GGA-PBE run on Fe4CoPt3 [I4/mmm], under biaxial strain of +1.2% in the (001) plane finished: strain normal to the (001) plane = -1.419 %
LDA run on In3GaN4 [P3m1], on the lattice of In3ScN4 (remark: without LO-TO splitting) finished: highest zone-center phonon = 635 cm-1
HSEsol run on Sc5InN6 [P2/m] finished: calculated smallest direct gap = 1.472 eV
PET-OMat-S (machine-learned potential) run on CdMgW2O8 [P2] finished: shear modulus (Hill average) = 52.47 GPa, Young's modulus (Hill average) = 138.0 GPa, Poisson's ratio (Hill average) = 0.315, longitudinal speed of sound in a polycrystal = 5.244 km/s, transverse speed of sound in a polycrystal = 2.725 km/s, elastic Debye temperature = 392.4 K
PET-OMat-S (machine-learned potential) run on NbP [Fm-3m] finished: elastic Debye temperature = 465.5 K
GFN1-xTB (tight binding) run on BC8 Sn finished: energy relative to the diamond structure = 61.59 meV/atom
LDA run on ordered In0.5Ga0.5S [P-6m2] finished: lowest optical phonon at the zone centre (negative if imaginary) = 20.73 cm⁻¹
GGA-PBE run on TiAlO3 [R3c] finished: density of states within about 0.4 eV of the Fermi level = 0.498 states/eV per atom, spin polarisation near the Fermi level = 95.00 %, largest spin moment on one atom = 0.688 μB